Computed values

Calculations on interstitial hydrogen in amorphous InGaZnO4 quenched at 3 K/ps (168-atom sample no. 5) with HISS (remark: a learned potential made the glass; not checked against measurements) yield a level depth EC − ε(+1/-1) with each charge at its own most stable site (charge -1 limited to the hydride form) of -0.41 eV and a (+1/-1) charge transition level below the conduction band minimum, between the most stable site of each charge state of -0.41 eV.